Compound  Space group  Functional  Remark  Result
VRuFe2  P4/mmm  PBEsol  -  orbital moment of the most magnetic element 0.039 μB
FePd6Cu  P4/mmm  LDA  -  orbital moment of the most magnetic element 0.079 μB; Poisson's ratio (Hill average) 0.346; longitudinal speed of sound in a polycrystal 5.231 km/s; transverse speed of sound in a polycrystal 2.536 km/s; elastic Debye temperature 356.5 K
Fe4IrMnSi2  P-4m2  r2SCAN  doubtful  orbital moment of the most magnetic element 0.038 μB